| Formula | Symmetry | Case | Functional | Remark | Result |
|---|---|---|---|---|---|
| Ca6SeTe2S3 | C2 | - | r2SCAN meta-GGA | - | hole mass (harmonic mean over directions) 0.434 m_e; highest zone-centre vibration of the computed cell 261.6 cm⁻¹; energy of mixing from Ca6SeTe5 and Ca6SeS5 in the C2/m structure 48.61 meV/atom |
| ordered Sc2Se1.5S0.5Te | C2 | - | DFT (PBEsol) | - | hole mass (harmonic mean over directions) 0.222 m_e; shear modulus (Hill average) 30.47 GPa; Young's modulus (Hill average) 75.20 GPa; Poisson's ratio (Hill average) 0.234; longitudinal speed of sound in a polycrystal 4.364 km/s |
| SrZn2TeO6 | R-3 | - | r2SCAN meta-GGA | doubtful | hole mass (harmonic mean over directions) 2.289 m_e |
| Lu2Cu2S2TeSe | Cm | - | r2SCAN meta-GGA | - | hole mass (harmonic mean over directions) 0.335 m_e |
| silver gallium chloride AgGaCl4 | I-4 | - | DFT (PBEsol) | doubtful: two programs disagree under PBEsol | hole mass (harmonic mean over directions) 7.568 m_e |
| ordered Ga0.5Al0.5BAs2 | Pm | - | r2SCAN meta-GGA | - | hole mass (harmonic mean over directions) 0.202 m_e; highest zone-centre vibration of the computed cell 642.1 cm⁻¹ |
| KCdCl2Br | P4/mmm | - | r2SCAN meta-GGA | doubtful | hole mass (harmonic mean over directions) 0.562 m_e |
| Zr2TiS3H3Br3 | Cm | - | rVV10 | - | hole mass (harmonic mean over directions) 1.230 m_e; shear modulus (Hill average) 24.71 GPa; Young's modulus (Hill average) 63.01 GPa; highest zone-centre vibration of the computed cell 1268 cm⁻¹; energy of mixing from ZrSHBr and TiSHBr in the R3m structure 11.24 meV/atom; Poisson's ratio (Hill average) 0.275 |
| ZrGe2C3 | Imm2 | - | DFT (PBEsol) | - | hole mass (harmonic mean over directions) 0.667 m_e; shear modulus (Hill average) 53.49 GPa; Young's modulus (Hill average) 144.4 GPa; Poisson's ratio (Hill average) 0.350; longitudinal speed of sound in a polycrystal 6.403 km/s |
| KMg2GaO4 | I-42m | - | rSCAN | doubtful | hole mass (harmonic mean over directions) 5.111 m_e |
| potassium titanium oxide KTiO3 | C2/m | - | r2SCAN meta-GGA | doubtful | hole mass (harmonic mean over directions) 3.367 m_e |
| ordered Mg0.5Zn0.5Se | R-3m | - | DFT (PBEsol) | doubtful | hole mass (harmonic mean over directions) 0.533 m_e |
| ordered In0.2Al0.8Sb | I-4 | - | DFT (PBEsol) | - | hole mass (harmonic mean over directions) 0.149 m_e; shear modulus (Hill average) 27.23 GPa; Young's modulus (Hill average) 69.45 GPa; elastic constant C11 82.31 GPa; elastic constant C12 33.11 GPa |
| SiC3N4 | Pm | - | r2SCAN meta-GGA | - | hole mass (harmonic mean over directions) 0.688 m_e; highest zone-centre vibration of the computed cell 1258 cm⁻¹; energy of mixing from CN and SiN in the Pnnm structure 234.0 meV/atom |
| ordered In0.2Ga0.4Al0.4As | I-4m2 | - | DFT (PBEsol) | - | hole mass (harmonic mean over directions) 0.117 m_e; shear modulus (Hill average) 37.43 GPa; Young's modulus (Hill average) 94.74 GPa; elastic constant C11 124.7 GPa; elastic constant C12 26.78 GPa |
| Au3VTe4 | P-43m | - | AK13 | - | hole mass (harmonic mean over directions) 0.410 m_e |
| lithium potassium molybdenum oxide LiKMoO4 | I-4 | - | DFT (PBEsol) | doubtful | hole mass (harmonic mean over directions) 5.434 m_e |
| POCl | P4/nmm | - | r2SCAN+D3(BJ) | - | hole mass (harmonic mean over directions) 0.701 m_e |
| RbPtO6I | P312 | - | WC | doubtful | hole mass (harmonic mean over directions) 3.447 m_e |
| HgAg2SiS4 | I-42m | - | r2SCAN meta-GGA | doubtful: two programs disagree under PBEsol | hole mass (harmonic mean over directions) 0.935 m_e |
| ordered Mg2Si0.5Ge0.5O4 | I-4 | - | AM05 | doubtful | hole mass (harmonic mean over directions) 4.361 m_e |
| MgCdAs4 | P2221 | 2 + 2 superlattice | DFT (PBEsol) | - | hole mass (harmonic mean over directions) 0.210 m_e; shear modulus (Hill average) 17.64 GPa; Young's modulus (Hill average) 46.56 GPa; Poisson's ratio (Hill average) 0.320; longitudinal speed of sound in a polycrystal 3.650 km/s; transverse speed of sound in a polycrystal 1.879 km/s |
| ordered CsK0.75Rb0.25Te | P-43m | - | r2SCAN meta-GGA | doubtful | hole mass (harmonic mean over directions) 2.297 m_e |
| GePb2SiC3Sn | P1 | - | HSEsol | - | hole mass (harmonic mean over directions) 0.241 m_e; energy of mixing from GeSi3C3Sn and GePb3C3Sn in the Cm structure -4.829 meV/atom |